Calculated properties

Formula	Symmetry	Method	Result
C3H6N10O	P21/c	r2SCAN+rVV10	electron effective mass m_e* along the a direction 3.2 m₀
Ag1 Ca1 S4 Ta1	Cmcm	r2SCAN+rVV10	electron mass parallel to the c-axis 0.91 m₀; electron m* (∥ b) 1.7 m₀; electron effective mass m_e* along the a direction 7.6 m₀
Dy1 Li1 O8 W2	P2/c	DFT-r2SCAN	electron m* (∥ b) 3.5 m₀; m_e* (3° from a*) 4.9 m₀; electron effective mass in a direction tilted 3 degrees from the c axis 12 m₀
LiSrC3O3N3	C2/c	DFT-r2SCAN	electron m* (∥ b) 1.3 m₀; electron effective mass at 6° from the normal to the ab plane 2.8 m₀; electron mass 6° off the a-axis 21 m₀